First-principles data

Within HISS, a sheet of ZrSSe [P2/m] (3 layers) is found to have a calculated energy band gap of 1.54 eV. In experiments on ZrSSe (P-3m1), the band gap is 1.46 eV (single crystal, n-type, approximate). CaPd2NiGa4 [R-3m] was studied in HSE06 (remark: doubtful: it includes the strain energy of another functional's geometry), where its E_form equals -0.62 eV per atom. Within PBEsol, Sr2InAg4Ga3 [P-4m2] is found to have an atomic volume of 22.0 Å³/atom. Within PET-OMat-S (machine-learned potential), a substitutional Fe impurity at the Al site in Ca2LaAlN [P2/m] (sublattice concentration 1/6) is found to have a substitution energy E_sub of 2.39 eV.